Simulation summary

Formula, Space group, System, Theory, Remark, Result, expt.
ordered In0.8Al0.2N, #12, -, PET-OMat-S (machine-learned potential), -, volume 12.2 Å³ per atom, -
rutile TiO2, #136, "(100) surface plane, slab thickness = 6.9 Å", LDA, -, electron affinity 6.04 eV, "TiO2 (rutile, P42/mnm): electron affinity 4 eV"
t-Te, -, -, PBEsol, -, lattice constant a 4.314 Å; lattice constant c 5.962 Å; density 6.616 g/cm³; mean distance to the nearest neighbour 2.912 Å; shortest distance between two atoms 2.912 Å, "a = 4.456, c = 5.927 Å (hexagonal A8, 293 K), density 6.25 g/cm³ (hexagonal-rhombohedral)"
Pb4SnS4Te, #8, "neutral O_i, 30-atom host supercell", PBEsol, -, largest shift of a host atom 0.473 Å, -
wolframite-type ScTaO4, -, "(001) surface plane, slab thickness = 10.2 Å", PBEsol, -, mean distance to the nearest neighbour 1.929 Å; distance between the film's outermost nuclei 9.335 Å; shortest distance between two atoms 1.839 Å, -
rutile GeO2, #136, "(001) surface plane, slab thickness = 7.2 Å", rigid-ion Morse (force field), -, surface energy 2.65 J/m², -
ScGa2Al3N6, #12, -, PBE, -, hole mass (harmonic mean over directions) 0.536 m_e; shear modulus (Hill average) 154.8 GPa; Young's modulus (Hill average) 377.4 GPa; highest zone-centre vibration of the computed cell 688.5 cm⁻¹; energy of mixing from ScAlN2 and GaAlN2 in the R-3m structure 3.240 meV/atom, -
Rh3Co2Al5, C2/m, -, SevenNet-0 (machine-learned potential), -, energy of formation -0.91 eV per atom, -
Ga3AsSb2, #44, "(010) surface plane, slab thickness = 12.7 Å", PBEsol, -, ionization potential 4.56 eV, -
PdAuSn2, P-3m1, "(11-20) surface, 8.3 Å film", LDA, -, work function 4.82 eV, -
ZrO2, #137, "neutral v_Zr, 24-atom host supercell", PBEsol, doubtful, net spin moment of the cell 4 μB, -
B2AsSb, #160, "(11-20) surface plane, slab thickness = 3.5 Å", LDA, -, ionization potential 5.34 eV, -
ordered InAs0.25Sb0.75, #38, -, PBEsol+D3, doubtful: it includes the strain energy of another functional's geometry, energy of formation -0.09 eV per atom, -
Sb4SSeTe4, #12, -, PET-OMat-S+D3(BJ) (machine-learned potential), -, volume 29.5 Å³ per atom, -
SnBiSbTe4, #160, -, rev-vdW-DF2, -, lattice constant a 4.404 Å; lattice constant c 41.75 Å; density 6.819 g/cm³; mean distance to the nearest neighbour 3.102 Å; mean spacing of the layers 13.92 Å, -
ScSi2NbTe8, #8, "neutral v_Si (next to 1 Sc and 3 Te), 36-atom host supercell", PBEsol, doubtful, net spin moment of the cell 0.336 μB; largest spin moment on one atom 0.047 μB, -
2H-WTe2, P63/mmc, "sheet, 4 layers", rev-vdW-DF2, -, electron affinity 3.96 eV, -
wurtzite SnC, #186, -, HSE06, -, calculated band gap 1.83 eV, -
fcc Ru, -, "(111) surface plane, slab thickness = 17.6 Å", LDA, doubtful: it includes the strain energy of another functional's geometry, surface energy 2.85 J/m², -
TiSnS3Se, #156, "neutral v_S (site 3 of 3), 24-atom host supercell", PBE+D3(BJ), -, net spin moment of the cell 1.937 μB; largest spin moment on one atom 0.429 μB, -
In6Al, #12, -, PW91, doubtful: it includes the strain energy of another functional's geometry, energy of formation 0.06 eV per atom, -
In2GaAlN4, #156, "(11-20) surface plane, slab thickness = 6.7 Å", PET-OMat-S (machine-learned potential), -, surface energy 1.27 J/m², -
ordered Hf0.5Ti0.5Si2, #38, "(010) surface plane, slab thickness = 3.6 Å", r2SCAN, -, work function 4.46 eV, -
YZrCl2, -, "neutral Y_Zr in a sheet, 36-atom host supercell", PBE, doubtful, density of states within about 0.4 eV of the Fermi level 0.697 states/eV per atom, -
Al3N2As, #44, "neutral v_As, 30-atom cell, chemical potentials of the pure elements", PBE, -, defect formation energy 1.11 eV, -
Co, -, "(111)-cut slab, approximately 10 Å thick, with Cu on the outermost Co sites", LDA, -, density of states within about 0.2 eV of the Fermi level 0.863 states/eV per atom; spin polarisation near the Fermi level -59.45 %; largest spin moment on one atom 1.659 μB, -
CaGa3Si, I4mm, -, MACE-MPA-0 (machine-learned potential), -, volume 20.6 Å³ per atom, -
Sc2Ge2Te5, #164, "neutral Ge_Sc, 36-atom cell, chemical potentials of the pure elements", PET-OMAD-S (machine-learned potential), doubtful: it includes the strain energy of another functional's geometry, defect formation energy 2.61 eV, -
AlGa3P2As2, #6, -, GFN1-xTB (tight binding), -, bulk modulus 61 GPa, -
c-BAs, -, -, PET-OMat-S+D3(BJ) (machine-learned potential), -, energy of formation -0.02 eV per atom, -
Mg2Pb, #164, "neutral Mg_Pb, 27-atom host supercell", r2SCAN, -, mean outward shift of the defect site's first shell of neighbours -0.044 Å; largest shift of a host atom 0.079 Å, -
Y2AlSi2, #71, "(100) surface plane, slab thickness = 8.2 Å", PBEsol, -, work function 3.39 eV, -